{"compound": "α-cristobalite SiO2(101) with 4.9 single silanols per nm²", "system": "band of the rock of CH3 bonded to C (the highest in wavenumber of 3 such; one mode per cell) at the reacting site after the step O-HfCl3* + iPrOH → O-HfCl2(OiPr)* + HCl (earlier: HfCl4 binds at O-H and loses Cl as HCl), 1.6 nm² cell", "method": "r2SCAN+rVV10", "remark": "the product may have lower forms", "contrib. of named motion to band [%]": 72}
{"compound": "β-Si3N4(10-10) (NH2: 4.5 nm⁻², NH: 4.5 nm⁻²)", "system": "band of the wag of NH2 bonded to Si (mixed with the motion of the slab's own bonds; 6 modes per cell), simulation cell of 1.3 nm²", "method": "r2SCAN+rVV10", "remark": "less sure, as it couples to atoms that were held", "contrib. of named motion to band [%]": 70}